{"compound": "orthorhombic Pd₄Au", "space_group": "Immm", "system": "neutral antisite Pd on the Au sublattice (PdAu), 35-atom cell", "method": "DFT-PBEsol", "density of states within about 0.4 eV of the Fermi energy [states/eV per atom]": 1.582}